First-principles data

crystal & space group & system & theory & remark & isotropic ¹¹B hyperfine coupling constant [MHz] & ¹¹B anisotropic hyperfine constant b (A∥ = a + 2b) [MHz] & ¹¹B nuclear quadrupole coupling eQV_zz/h [MHz] & spin-up minus spin-down electron count in the atom's Voronoi cell [electrons] \\
\hline
BN & F-43m & silicon–hydrogen complex (Si$_\text{B}$–H$_\text{i}$), charge +1, spin 1/2, about C3v symmetry, nucleus: B with 4 N at 1.53 to 1.60 Å and 1 H at 1.60 Å, 1.6 Å from the atom with the most spin, mean of 3 alike & DD-PBE0 on HSE06 geometries & this charge is never the stable one & 13.0 & 1.70 & -0.59 & 0.002 \\